According to r2SCAN, harmonic, NaLiMoO4 in P4122 (element: Li) has a r2SCAN rms vibrational amplitude of Li per Cartesian direction at 298 K of 0.160 Å.